Calculations on the (010) surface of CaPb2Te3 in Immm (12.8 Å film) with DFT-HSE06 yield a surface energy of 0.2 J/m^2.

With DFT-HSE06, we obtain for a (110) slab of cubic ZnIrScY in F-43m (film thickness 7.1 Å) (remark: doubtful: it includes the strain energy of another functional's geometry) a surface energy of 1.3 J/m^2.

Calculations on the (10-10) surface of Sc6ZnBi2 in P-62m (20.2 Å film) with BEEF-vdW (remark: doubtful: it includes the strain energy of another functional's geometry) yield a surface energy of 1.0 J/m^2.

Calculations on a (10-10) slab of trigonal Hf₂N in P-3m1 (film thickness 13.9 Å) with DFT-HSE06 (remark: doubtful: it includes the strain energy of another functional's geometry) yield a surface energy of 2.8 J/m^2.

Calculations on a (100) slab of orthorhombic Nb₂CN in Imm2 (film thickness 6.0 Å) with DFT-r2SCAN yield a surface energy of 2.9 J/m^2.

Calculations on a (010) slab of monoclinic Sr₆S₅Se in C2/m (film thickness 6.4 Å) with DFT-HSE06 yield a surface energy of 1.0 J/m^2.

With DFT-r2SCAN, we obtain for the (100) surface of GaAl4P4As in Imm2 (5.8 Å film) a surface energy of 1.0 J/m^2.

Calculations on a (100) slab of tetragonal Ni₄Pt₄Co in I4/mmm (film thickness 15.8 Å) with HISS (remark: doubtful: it includes the strain energy of another functional's geometry) yield a surface energy of 1.7 J/m^2.

Calculations on a (010) slab of monoclinic Zn₂CaRb₂S₄ in C2/m (film thickness 7.9 Å) with PET-OMat-S (machine-learned potential) yield a surface energy of 0.5 J/m^2.

Calculations on a (010) slab of monoclinic AgPd₃Te in P2₁/m (film thickness 7.1 Å) with DFT-PBEsol yield a surface energy of 1.0 J/m^2.

With DFT-PBEsol, we obtain for the (100) surface of YSc4N5 in C2/m (4.6 Å film) a surface energy of 3.4 J/m^2.

With DFT (LDA), we obtain for a (101) slab of tetragonal Rh₂BaGe₂ in I4/mmm (film thickness 3.9 Å) (remark: doubtful: it includes the strain energy of another functional's geometry) a surface energy of 1.4 J/m^2.

Calculations on a (100) slab of tetragonal RuLaGe₃ in I4mm (film thickness 6.6 Å) with DFT-r2SCAN yield a surface energy of 1.2 J/m^2.

Calculations on a (100) slab of tetragonal SnS in I4/m (film thickness 11.1 Å) with MS0 (remark: doubtful: it includes the strain energy of another functional's geometry) yield a surface energy of 0.1 J/m^2.

Calculations on a (100) slab of monoclinic Cr₂Sc₂CSi₂ in C2/m (film thickness 8.5 Å) with vdW-DF-cx (remark: doubtful: it includes the strain energy of another functional's geometry) yield a surface energy of 2.9 J/m^2.

With DFT-r2SCAN, we obtain for a (001) slab of orthorhombic AuZr₂C in Cmcm (film thickness 9.3 Å) a surface energy of 1.7 J/m^2.

With DFT-PBEsol, we obtain for a (110) slab of monoclinic RuTiO₃ in P2₁/m (film thickness 10.8 Å) a surface energy of 1.1 J/m^2.

Calculations on a (001) slab of triclinic WLiNa₃O₅ in P-1 (film thickness 14.1 Å) with GAM (remark: doubtful: it includes the strain energy of another functional's geometry) yield a surface energy of 0.5 J/m^2.

Calculations on a (001) slab of tetragonal CoBa₂N₂ in I4/mmm (film thickness 6.3 Å) with PBEsol+SOC yield a surface energy of 0.5 J/m^2.

Calculations on a (001) slab of monoclinic AuCsSe₂S in C2/c (film thickness 7.0 Å) with DFT-r2SCAN yield a surface energy of 0.1 J/m^2.

With PET-OMat-S (machine-learned potential), we obtain for a (010) slab of orthorhombic VZnO₃ in Cmcm (film thickness 15.2 Å) a surface energy of 0.7 J/m^2.

Calculations on a (11-20) slab of rhombohedral AlAu₂Ca in R-3m (film thickness 4.5 Å) with MACE-MPA-0 (machine-learned potential) yield a surface energy of 0.7 J/m^2.

With MACE-MPA-0 (machine-learned potential), we obtain for the (100) surface of Pd7GaAs2 in I4/mmm (3.9 Å film) a surface energy of 1.0 J/m^2.

With N12-SX, we obtain for a (0001) slab of hexagonal Zn₃YMg₃ in P6₃/m (film thickness 9.1 Å) (remark: doubtful: it includes the strain energy of another functional's geometry) a surface energy of 1.1 J/m^2.